formula & space group & system & functional & remark & result \\
\hline
rhombohedral Al$_2$AsSb & R3m & +1.5% biaxial strain in the (0001) plane & PBE+D3 & - & energy relative to the unstrained cell 4.727 meV/atom; mean in-plane stress, positive in tension 1.863 GPa \\
monoclinic Sn$_3$Si$_5$ & Cm & -2.4% uniaxial strain along [100] & PET-OMat-S (machine-learned potential) & - & energy relative to the unstrained cell 4.933 meV/atom; uniaxial stress, positive in tension -2.559 GPa \\
Pb3ZrTi2O9 & Pmm2 & +2% biaxial strain in the (001) plane, other dimensions held & DFT (PBE) & - & energy relative to the unstrained cell 8.010 meV/atom; mean in-plane stress, positive in tension 4.624 GPa \\
TaNbRu6 & P4/mmm & -1.6% biaxial strain in the (001) plane & DFT-LDA & doubtful & energy relative to the unstrained cell 9.954 meV/atom \\
hcp Rh & - & -1% uniaxial strain along [0001] & GFN1-xTB (tight binding) & - & energy relative to the unstrained cell 0.624 meV/atom; uniaxial stress, positive in tension -1.088 GPa \\
rhombohedral MnRuO$_3$ & R3c & +2% biaxial strain in the (0001) plane, other dimensions held & CHGNet 0.3.0 (machine-learned potential) & - & energy relative to the unstrained cell 7.424 meV/atom; mean in-plane stress, positive in tension 5.645 GPa \\
α-CdSO4 & - & +3% biaxial strain parallel to (100), zero out-of-plane strain & DFT (PBE) & - & energy relative to the unstrained cell 4.969 meV/atom; mean in-plane stress, positive in tension 2.405 GPa \\
cubic FeAl & Pm$\bar{3}$m & +1% biaxial strain in the (001) plane & MEAM (force field) & - & energy relative to the unstrained cell 0.831 meV/atom; mean in-plane stress, positive in tension 1.091 GPa \\
tetragonal GeSi$_5$N$_8$ & I$\bar{4}$ & +1% biaxial strain in the (001) plane & DFT (PBEsol) & - & energy relative to the unstrained cell 2.044 meV/atom; mean in-plane stress, positive in tension 3.368 GPa \\
rhombohedral ScTlSe$_2$ & R$\bar{3}$m & -3.6% uniaxial strain along [0001] & DFT (r2SCAN) & - & energy relative to the unstrained cell 7.794 meV/atom; uniaxial stress, positive in tension -2.567 GPa \\
hexagonal IrAl$_5$Cu & P$\bar{6}$m2 & +1.5% biaxial strain in the (0001) plane & PET-OMAD-S (machine-learned potential) & - & energy relative to the unstrained cell 2.767 meV/atom; mean in-plane stress, positive in tension 1.929 GPa \\
monoclinic IrNi$_3$Ge$_2$Si$_2$ & Pm & +1% biaxial strain in the (001) plane & MACE-MPA-0 (machine-learned potential) & - & energy relative to the unstrained cell 1.831 meV/atom; mean in-plane stress, positive in tension 2.140 GPa \\
Pb2Sn2SeSTe2 & Pm & -1% biaxial strain in the (001) plane & PET-OMAD-S (machine-learned potential) & - & energy relative to the unstrained cell 0.905 meV/atom; mean in-plane stress, positive in tension -0.497 GPa \\
Fe4GeSi3 & R3 & +1% biaxial strain in the (0001) plane & PET-OMat-S (machine-learned potential) & - & energy relative to the unstrained cell 2.834 meV/atom; mean in-plane stress, positive in tension 3.943 GPa \\
β-SnSe & - & +2% biaxial strain in the (010) plane, other dimensions held & rev-vdW-DF2 & - & energy relative to the unstrained cell 7.776 meV/atom; mean in-plane stress, positive in tension 2.235 GPa \\
zinc blende InN & - & -3% biaxial strain in the (001) plane, other dimensions held & PBE+D3(BJ) & - & energy relative to the unstrained cell 26.03 meV/atom; mean in-plane stress, positive in tension -9.361 GPa \\
monoclinic Mo$_2$Ni$_3$Ag$_3$ & Pm & +3% shear strain between [010] and [100] & PET-OMat-S (machine-learned potential) & - & energy relative to the unstrained cell 2.078 meV/atom; shear stress 1.540 GPa \\
AgInCl4 & C2/m, no. 12 & -0.75% biaxial strain parallel to (100) & PET-OMAD-S+D3(BJ) (machine-learned potential) & - & energy relative to the unstrained cell 0.499 meV/atom; mean in-plane stress, positive in tension -0.474 GPa \\
orthorhombic Zr$_2$VRu$_3$Si$_3$ & Amm2 & -3% uniaxial strain along [100] & PET-OMat-S (machine-learned potential) & - & energy relative to the unstrained cell 7.020 meV/atom; uniaxial stress, positive in tension -4.630 GPa \\
tetragonal RuNi$_6$Al & P4/mmm & +1.6% uniaxial strain along [110] & SevenNet-0 (machine-learned potential) & - & energy relative to the unstrained cell 1.150 meV/atom; uniaxial stress, positive in tension 2.074 GPa \\
C & Fd-3m & +1% biaxial strain in the (111) plane & AIREBO (force field) & - & energy relative to the unstrained cell 4.786 meV/atom; mean in-plane stress, positive in tension 13.26 GPa \\
orthorhombic SnGeO$_4$ & Pmn2$_1$ & -2% uniaxial strain along [100] & rigid-ion Morse (force field) & - & energy relative to the unstrained cell 4.958 meV/atom; uniaxial stress, positive in tension -7.566 GPa \\
cubic BaSnO$_3$ & Pm$\bar{3}$m & +1.5% uniaxial strain along [110], other dimensions held & PBE+rVV10L & - & energy relative to the unstrained cell 2.399 meV/atom; uniaxial stress, positive in tension 3.833 GPa \\
rhombohedral Cd$_2$Sn$_2$SSe$_3$ & R3m & +2% biaxial strain in the (10-10) plane, other dimensions held & PET-MAD-S 1.6 (machine-learned potential) & - & energy relative to the unstrained cell 7.373 meV/atom; mean in-plane stress, positive in tension 1.927 GPa \\
orthorhombic Sr$_2$HfTiO$_6$ & Amm2 & +1.2% uniaxial strain along [100] & MACE-MPA-0 (machine-learned potential) & - & energy relative to the unstrained cell 1.422 meV/atom; uniaxial stress, positive in tension 2.807 GPa \\
W2MoSi6 & C222 & +1.5% uniaxial strain along [100], other dimensions held & PET-OMAD-S (machine-learned potential) & - & energy relative to the unstrained cell 3.591 meV/atom; uniaxial stress, positive in tension 5.663 GPa \\
trigonal MgCd$_2$ZnO$_4$ & P3m1 & +2.4% biaxial strain in the (10-10) plane, other dimensions held & DFT (PBE) & - & energy relative to the unstrained cell 11.74 meV/atom; mean in-plane stress, positive in tension 5.065 GPa \\
Cu3PSe4 & Pmn21 & +1% biaxial strain in the (100) plane, other dimensions held & DFT (PBEsol) & - & energy relative to the unstrained cell 1.925 meV/atom; mean in-plane stress, positive in tension 1.670 GPa \\
cubic Mg$_2$PtPd & Fm$\bar{3}$m & +1% uniaxial strain along [111] & SevenNet-l3i5 (machine-learned potential) & - & energy relative to the unstrained cell 0.541 meV/atom; uniaxial stress, positive in tension 1.062 GPa \\
KLaTi2O6 & I-42m & +1.5% biaxial strain in the (001) plane & PET-OMat-S (machine-learned potential) & - & energy relative to the unstrained cell 4.920 meV/atom; mean in-plane stress, positive in tension 4.229 GPa \\
trigonal Al$_5$GaP$_6$ & P31m & +1.6% biaxial strain in the (0001) plane & GFN1-xTB (tight binding) & - & energy relative to the unstrained cell 4.910 meV/atom; mean in-plane stress, positive in tension 2.203 GPa \\
cubic In$_2$Ge$_2$O$_7$ & - & +2.4% biaxial strain in the (001) plane & DFT (PBEsol) & - & energy relative to the unstrained cell 14.92 meV/atom; mean in-plane stress, positive in tension 9.457 GPa \\